{"formula": "α-elemental bismuth", "case": "applied [1-100]–[11-20] shear of +0.75%", "xc": "BEEF-vdW", "remark": "doubtful: the k-mesh, or the interpolation on it, may be too coarse", "near-Fermi-level density of states (DOS, window half-width ≈ 0.2 eV) [states/eV per atom]": 0.110}
{"formula": "trigonal Ti2CoPd2Si4", "sg": "P-3m1", "case": "uniaxially strained by +0.8% along [11-20]", "xc": "HISS", "near-Fermi-level density of states (DOS, window half-width ≈ 0.2 eV) [states/eV per atom]": 0.413, "strain-induced change in total energy [meV atom⁻¹]": 0.317, "uniaxial stress σ (positive in tension) [GPa]": 0.936}